Computed values

Cd2HfSnO6 in R3, #146, Al atom occupying a Sn lattice site (Al_Sn), sublattice concentration 1/4
functional: HSE
remark: doubtful: it includes the strain energy of another functional's geometry
energy of substitution: -0.45 eV

CrCo5Ga4 in P4/mmm, #123, (1 1 0) surface, t_film = 8.0 Å
functional: PET-OMat-S (machine-learned potential)
surface formation energy: 1.54 J m⁻²

Na2Fe2OSe2 in I4/mmm, #139
functional: r²SCAN
remark: without LO-TO splitting
highest-frequency Γ mode without LO–TO splitting: 448 cm-1

Nb2Mn3Al in P63/mmc
functional: HSE
remark: doubtful
volume: 16.5 A^3/atom